{"compound": "diffusion of the pair of substitutional Cl and a vacancy on Si sites along the Σ11 (113)[1-10] symmetric tilt grain boundary in fluorite NiSi2", "method": "DFT-PBEsol", "remark": "not checked against measurements", "defect segregation energy, E_seg, from the NiSi2 bulk to the boundary (negative for attraction) [eV]": -1.07}
{"compound": "an O vacancy near the interface of amorphous Al2O3 on amorphous SiO2", "system": "2.6 Å into the amorphous Al2O3 from interface 1", "method": "TASK", "remark": "one site in one model; shallow levels aren't counted; a nearby site is lower; a lower state of another sort isn't counted; a lower structure may be missing", "preferred charge state for a Fermi level at the valence band top of amorphous Al2O3 [e]": 2, "stable charge state at the CBM of amorphous Al2O3 [e]": -2}
{"compound": "a 6-atom Ta cluster on β-Si3N4(10-10) with 4.5 NH2 and 4.5 NH per nm²", "system": "unreacted with the surface", "method": "HSE06+D3(BJ)//r2SCAN+rVV10", "remark": "the same calculation in r2SCAN+rVV10 missed its lab check; rests on an intact structure that is metastable against reacting with the surface; the flat form isn't level", "heaped or upright form energy, taken relative to the flat-lying form [eV]": -4.87}
{"compound": "Si0.5Ge0.5(100), with OH on each dimer's Si and H on its Ge, on alternate sides of the row", "system": "C atom (in C2H5; bonded to 2 H and C, and to Si of the surface) of reacted AlEt3 (split into C4H11AlO (with OH from the slab, with no bond to the surface) and C2H5 (on Si)), coverage 0.82 per nm²", "method": "HSE06 ΔSCF on r2SCAN+rVV10 geometries", "remark": "its lab check passed, but had no case like this; one random arrangement of the alloy; other products may be lower", "binding energy E_b of the carbon 1s level with respect to the vacuum level of the surface without adsorbates (calibrated to one measured line) [eV]": 288.83}
{"compound": "a-In-Zn-O (cation ratio In:Zn = 5:1)", "system": "Zn atom (bonded to 4 O; 3.44 Å from the defect) at interstitial H (charge +1; as a hydroxyl; nearest metals Zn at 2.5 Å, In at 2.6 Å, In at 2.6 Å, In at 3.0 Å and Zn at 3.2 Å)", "method": "DFT (r2SCAN)", "remark": "such values missed their lab check; a learned potential made the glass", "C_Q (e²qQ/h) of ⁶⁷Zn [MHz]": 22.7, "EFG asymmetry parameter η": 0.42}
{"compound": "α-Al2O3", "system": "Zn-vacancy pair (ZnAl–VO), +2 charge state, S = 1/2, symmetry close to C1", "method": "PBEsol on HSE06 geometries", "total spin-up minus spin-down population of the Al atoms [electrons]": 0.00, "total spin-up minus spin-down population of the O atoms [electrons]": 0.87, "total spin-up minus spin-down population of the Zn atoms [electrons]": 0.13}
{"compound": "ZnF2(110)", "system": "ligand transfer F* + AlCl(CH3)2 → CH3* + AlFCl(CH3), which hands CH3 to a top Zn atom (originally bonded to 5 F; already with 1 CH3 in place of as many F), 1.65 nm² cell", "method": "r2SCAN+rVV10", "Bader charge of the reacting Zn atom at the transition state [e]": 0.98, "Bader charge of the reacting F atom at the transition state [e]": -0.86, "Bader charge of the reacting Al atom at the transition state [e]": 2.47, "Bader charge of the reacting C atom at the transition state [e]": -0.65}
{"compound": "polar orthorhombic (Pca21) ZrO2 with Zn on 3.12% of the cation sites and compensating vacancies on 1.56% of the O sites", "system": "(111) film at +2% biaxial strain, one quasi-random Zr31ZnO63 cell, lowest unconstrained path found for polarization reversal in 32 formula units", "method": "DFT-PBEsol", "remark": "not checked against measurements", "barrier height for polarization switching [meV per formula unit]": 9.3}
{"compound": "Cl diffusion along the coincidence interface of Ir(111) with N-terminated wurtzite AlN(000-1)", "system": "commensurate 4:3 interface supercell, rotated 30°, AlN strained 1%/1%", "method": "DFT (r2SCAN)", "remark": "this method missed its lab check; an idealized interface", "segregation energy, E_seg, with respect to the most stable bulk site in Ir (negative for attraction) [eV]": -2.68}
{"compound": "ZrN(100), starting from the clean surface, with 9.5 N per nm² each exchanged for 2 O", "system": "reaction N(surface) + 2 H2O(g) → 2 O(surface) + NH3(g) + 1/2 H2(g), surface unit cell of 0.84 nm²", "method": "rev-vdW-DF2//r2SCAN+rVV10", "remark": "not checked against measurements; a rebuilt layer, which a real surface needn't reach; the slab may be too thin", "mean ΔE_rxn from zero up to this coverage [eV]": -2.73, "average reaction energy from 7.2 per nm² to this coverage [eV]": -2.77}
{"compound": "W(110) loaded with 14.2 O per nm², starting from the bare surface", "system": "one impact of a neutral 15 eV Ar atom, normal incidence, aimed 0.1 Å from the highest atom (O), path passing 0.11 Å from O 1.2 Å above the top and 1.60 Å from W at the top, slab at 0 K, at peak force on the projectile", "method": "RPBE on r2SCAN geometries", "remark": "not checked against measurements; one trajectory, not a mean", "potential energy with respect to the substrate at rest and the projectile at infinite separation [eV]": 8.20}
{"compound": "neodymium-doped tetragonal ZrO2 (space group P42/nmc) with Nd on 6.25% of its cation sites and compensating vacancies on 1.56% of its O sites", "system": "epitaxially strained to the (001) plane of the polar phase at 0% biaxial strain, in its own lowest-energy orientation, single Zr30Nd2O63 SQS", "method": "DFT (LDA)", "remark": "the same calculation in r2SCAN+rVV10 missed its lab check", "one third of the trace of the static dielectric tensor at fixed strain": 40.8, "static permittivity normal to the film at fixed strain, with its fourfold axis in the film's plane": 47.4, "smallest principal component of the clamped static dielectric tensor": 22.4, "middle eigenvalue of the static dielectric tensor at fixed strain": 43.9, "ε_max^S (static, largest principal value)": 56.1}
{"compound": "single-layer Ga2Te3 with an α-In2Se3-type structure", "system": "in a form with sixfold metals and the middle anion off-centre, on its own relaxed lattice", "method": "DFT (LDA)", "remark": "not checked against measurements; rough, as the gap is nearly or fully closed; the gap closes away from the polar form, so it's sensitive to the k-mesh; the polar form is unstable", "energy difference ΔE with respect to the polar phase [meV per 5-atom cell]": 76.17}
{"compound": "monoclinic HfO2", "space_group": "#14", "system": "Sc-Sc pair (ScHf–ScHf), charge 0, atom: Sc with 6 O at 2.06 to 2.25 Å, part of the defect", "method": "PBEsol ΔSCF on r2SCAN geometries", "remark": "such values missed their lab check, which had only other elements", "Sc 2p core-level binding energy shift relative to substitutional Sc on the Hf site in charge state -1 [eV]": 0.28}
{"compound": "interstitial O in the subsurface of Si/Ti-terminated TiSi(210)", "system": "axes b < c < a, 1.0 O atoms/nm², most stable site 2.15 to 4.3 Å deep", "method": "RPBE on rescaled rev-vdW-DF2 geometries", "remark": "the same calculation in rev-vdW-DF2 missed its lab check on pure metals", "oxygen absorption energy from H2O gas with release of H2 gas (positive = endothermic) [eV]": 1.18, "relative energy (on-surface oxygen taken as zero) [eV]": 2.39}
{"compound": "surface reaction of adsorbed MoO2Br2 with adsorbed Si, giving adsorbed MoO2Br and SiBr, on the mixed Mo/Si-terminated (110) face of tetragonal MoSi2", "method": "rev-vdW-DF2", "molybdenum-bromine distance in the activated complex (bond being broken) [angstrom]": 3.56, "TS Br···Si distance (bond formation) [angstrom]": 2.87, "magnitude of the imaginary vibrational wavenumber at the saddle point, slab kept rigid [cm⁻¹]": 63, "net Bader charge of the adsorbate at the transition state [e]": -1.41, "change in forward activation energy on including zero-point energy [eV]": -0.04}